{"formula": "product complex of the gas-phase ligand exchange NiH(tmeda)Cl + SiH4 → NiH2(tmeda) + SiH3Cl", "case": "triplet; tmeda: tetramethylethylenediamine", "xc": "PW6B95-D3(BJ)//ωB97X-D3(BJ) (ωB97X-V for some structures)", "remark": "not checked against measurements; a ground state's spin is unsure", "relative enthalpy at 298 K (vs. separated reactants) [kJ mol⁻¹]": 52.9}